First-principles data

formula; space group; system; theory; remark; result
alpha-quartz GeO2; P3121; Al on Ge's site next to P on Ge's site, in its lowest form at each charge; DD-r²SCAN; "the supercell may bias an open shell's anisotropy; not checked against measurements"; "lowest principal value of the elastic dipole tensor for q = +1, EF = E_VBM (positive = expansive) -3.2 eV; intermediate principal value of the elastic dipole tensor (positive = expansive) for charge state +1, Fermi level at the VBM -2.5 eV; P_max(q = +1, EF = E_VBM), largest eigenvalue of the elastic dipole tensor (positive = expansion) 0.9 eV"
Si2N2O; Cmc21; F on O's site next to P on Si's site, in its lowest form at each charge; r2SCAN meta-GGA; "the supercell may bias an open shell's anisotropy; not checked against measurements"; "lowest principal value of the elastic dipole tensor for q = +1, EF = E_VBM (positive = expansive) -0.6 eV; intermediate principal value of the elastic dipole tensor (positive = expansive) for charge state +1, Fermi level at the VBM 1.8 eV; P_max(q = +1, EF = E_VBM), largest eigenvalue of the elastic dipole tensor (positive = expansion) 5.7 eV"
monoclinic ZrO2; P21/c, no. 14; defect pair of C incorporated on the O sublattice and Sc incorporated on the Zr sublattice, lowest-energy configuration for each charge state; r2SCAN meta-GGA; "the pair may not be bound; not checked against measurements"; "lowest principal value of the elastic dipole tensor for q = -3, EF = E_VBM (positive = expansive) 5.7 eV; intermediate principal value of the elastic dipole tensor (positive = expansive) for charge state -3, Fermi level at the VBM 8.2 eV; P_max(q = -3, EF = E_VBM), largest eigenvalue of the elastic dipole tensor (positive = expansion) 20.7 eV"
zincite (ZnO); -; defect pair of Ga incorporated on the Zn sublattice and Na incorporated on the Zn sublattice, lowest-energy configuration for each charge state; DD-r²SCAN; not checked against measurements; "algebraically smallest eigenvalue of Pij, the elastic dipole tensor, in the 0 charge state (positive if the crystal expands) 3.1 eV; intermediate eigenvalue of the elastic dipole tensor in charge state 0 (positive for lattice expansion) 4.2 eV; maximum eigenvalue of the elastic dipole tensor Pij for q = 0 (positive = expansive) 5.1 eV"
4H-SiC; P63mc, no. 186; defect pair of Mg incorporated on the Si sublattice and H at an interstitial site, lowest-energy configuration for each charge state; HSE06 hybrid DFT; not checked against measurements; "lowest principal value of the elastic dipole tensor for q = -1, EF = E_VBM (positive = expansive) 10.7 eV; intermediate principal value of the elastic dipole tensor (positive = expansive) for charge state -1, Fermi level at the VBM 15.2 eV; P_max(q = -1, EF = E_VBM), largest eigenvalue of the elastic dipole tensor (positive = expansion) 18.0 eV"
hexagonal GaN; -; defect pair of F incorporated on the N sublattice and Fe incorporated on the Ga sublattice, lowest-energy configuration for each charge state; r2SCAN meta-GGA; not checked against measurements; "lowest principal value of the elastic dipole tensor for q = +1, EF = E_VBM (positive = expansive) 6.5 eV; intermediate principal value of the elastic dipole tensor (positive = expansive) for charge state +1, Fermi level at the VBM 10.0 eV; P_max(q = +1, EF = E_VBM), largest eigenvalue of the elastic dipole tensor (positive = expansion) 11.5 eV"
rhombohedral LaAlO3; R-3c, no. 167; defect pair of Ca incorporated on the La sublattice and Hf incorporated on the Al sublattice, lowest-energy configuration for each charge state; r2SCAN meta-GGA; "rough, as the host's stress is far from linear; depends on the cell's size; not checked against measurements"; "algebraically smallest eigenvalue of Pij, the elastic dipole tensor, in the 0 charge state (positive if the crystal expands) 5.7 eV; intermediate eigenvalue of the elastic dipole tensor in charge state 0 (positive for lattice expansion) 14.6 eV; maximum eigenvalue of the elastic dipole tensor Pij for q = 0 (positive = expansive) 27.5 eV"
body-centered cubic Nb; -; defect pair of substitutional Ti and a monovacancy, in the lowest-lying minimum on its diffusion path; DFT (PBEsol); "a rival form or path lies close; this method missed its lab check"; "algebraically smallest eigenvalue of Pij, the elastic dipole tensor (positive if the crystal expands) -11.9 eV; middle principal value of the elastic dipole tensor Pij (positive = expands the crystal) -8.9 eV; largest eigenvalue of the defect force-dipole tensor (positive when the defect expands the lattice) -8.9 eV"
wurtzite AlN; P63mc, no. 186; defect pair of Hf incorporated on the Al sublattice and Mg incorporated on the Al sublattice, lowest-energy configuration for each charge state; HSEsol; not checked against measurements; "lowest principal value of the elastic dipole tensor for q = -1, EF = E_VBM (positive = expansive) 8.4 eV; intermediate principal value of the elastic dipole tensor (positive = expansive) for charge state -1, Fermi level at the VBM 24.2 eV; P_max(q = -1, EF = E_VBM), largest eigenvalue of the elastic dipole tensor (positive = expansion) 24.5 eV"
A-La2O3; -; defect pair of N incorporated on the O sublattice and Zr incorporated on the La sublattice, lowest-energy configuration for each charge state; DD-r²SCAN; "the supercell may bias an open shell's anisotropy; not checked against measurements"; "lowest principal value of the elastic dipole tensor for q = +3, EF = E_VBM (positive = expansive) 0.0 eV; intermediate principal value of the elastic dipole tensor (positive = expansive) for charge state +3, Fermi level at the VBM 2.3 eV; P_max(q = +3, EF = E_VBM), largest eigenvalue of the elastic dipole tensor (positive = expansion) 4.3 eV"
quartz (SiO2); P3221, no. 154; defect pair of As incorporated on the Si sublattice and C incorporated on the O sublattice, lowest-energy configuration for each charge state; r2SCAN meta-GGA; "the supercell may bias an open shell's anisotropy; not checked against measurements"; "algebraically smallest eigenvalue of Pij, the elastic dipole tensor, in the 0 charge state (positive if the crystal expands) -4.7 eV; intermediate eigenvalue of the elastic dipole tensor in charge state 0 (positive for lattice expansion) 8.3 eV; maximum eigenvalue of the elastic dipole tensor Pij for q = 0 (positive = expansive) 15.1 eV"
CaF2; Fm-3m; La on Ca's site next to a vacancy of F, in its lowest form at each charge; HSE06 hybrid DFT; not checked against measurements; "algebraically smallest eigenvalue of Pij, the elastic dipole tensor, in the 0 charge state (positive if the crystal expands) 6.7 eV; intermediate eigenvalue of the elastic dipole tensor in charge state 0 (positive for lattice expansion) 6.7 eV; maximum eigenvalue of the elastic dipole tensor Pij for q = 0 (positive = expansive) 7.6 eV"